{"compound": "WHfS4", "space_group": "P-6m2", "system": "-1.6% biaxial strain in the (0001) plane", "method": "rev-vdW-DF2", "volume per atom [Å³/atom]": 19.2}